First-principles data

According to DFT-r2SCAN, the (Ge_Si–Sn_Si) defect complex in alpha-quartz SiO2 (charge 0, atom: Sn with 4 O at 1.91 to 1.92 Å, part of the defect) has a Sn Bader charge q (ground state) of 2.53 e. At the DFT-r2SCAN level, the (V_O–V_O) defect complex in rutile SnO2 [P4_2/mnm] (charge +2, atom: Sn with 4 O at 2.05 to 2.06 Å, 2.1 Å from the defect) (remark: the vacancy's electrons may be shared out unevenly) shows a Sn Bader charge q (ground state) of 1.91 e and a Sn Bader charge variation ΔQ with respect to the perfect lattice of -0.67 e. At the DFT-r2SCAN level, the (Sn_Hf–H_i) defect complex in monoclinic HfO2 [P2_1/c] (charge -1, atom: Sn with 7 O at 2.01 to 2.40 Å, part of the defect) shows a Sn Bader charge q (ground state) of 2.55 e.